We ran r2SCAN+rVV10//rev-vdW-DF2 on Si2Cl6* dissociation to 2 SiCl3* on NiSi2(111) (Si-terminated) with a preadsorbed CO coverage of 5.2 nm⁻² (1.15 nm² cell) (remark: the same calculation in rev-vdW-DF2 missed its lab check on clean surfaces' barriers; only an estimate, as no saddle converged; the clean surface's value is doubtful; it binds differently on the clean surface) and found that its ETS(covered) − ETS(clean), both relative to the gas phase is -0.17 eV.
We ran RPBE//rev-vdW-DF2 on the reaction chd* → cyclo[CH2CHCHCHCHCH]* + H* on Ru(0001) precovered with 4.9 C2H5 per nm² (1.02 nm² cell, chd: 1,3-cyclohexadiene) (remark: the layer has a lower arrangement that the search missed; the layer rearranges into a higher form than its reference, and a lower one may exist; the search may have missed a lower arrangement of the layer) and found that its ETS(covered) − ETS(clean), both relative to the gas phase is 2.64 eV.